GGA-PBEsol gives the Al vacancy on Al-terminated D023 Al3Zr(112) (unreconstructed, termination with the lowest surface energy) (remark: not checked against measurements) an effective formation energy at 300 °C relative to the stoichiometric bulk crystal of 1.27 eV. transition-state theory on r2SCAN+rVV10 predicts that (benzene)(1,3-cyclohexadiene)ruthenium adsorbed on a full inhibitor layer of (dimethylamino)trimethylsilane (bound by SiMe3(NMe2) + H* → SiC3H9* + C2H7N; 2.8 per nm²), less one molecule per cell, on a-SiO2 with an OH site density of 4.1 sites/nm² (1.45 nm² supercell, gas pressure 10 Pa) (remark: not checked against measurements; one patch of a glass that a learned potential made; the slab has a lower form; with estimated vibrations) has a log₁₀ of the equilibrium fractional surface coverage of the undissociated molecule at 250 °C, reactions excluded of -8.0. rev-vdW-DF2 predicts that cyclo[C(CH2)CHCHCHCHCH]* + O* → cyclo[C(CH)CHCHCHCHCH]* + OH* on Mo(110) has a TS C···H distance (bond cleavage) of 1.56 Å, a TS H···O distance (bond formation) of 1.24 Å, a magnitude of the imaginary frequency at the transition state in the rigid-slab approximation of 1472 cm-1, a q_ads(TS), net Bader charge of -2.31 e and a zero-point energy contribution to the forward activation barrier of -0.14 eV. r2SCAN+rVV10 predicts that the band of the torsion of OH bonded to Si (mixed with the motion of the slab's own bonds; 7 modes per cell) on fully OH-covered Si-face 4H-SiC(0001) surface (one OH on each surface Si) (supercell cross-section 1.0 nm²) (remark: an idealized termination; less sure, as it couples to atoms that were held) has an intensity-weighted band center in the harmonic approximation of 509 cm-1 and a harmonic vibrational frequency upon H-to-D isotopic substitution of 379 cm-1.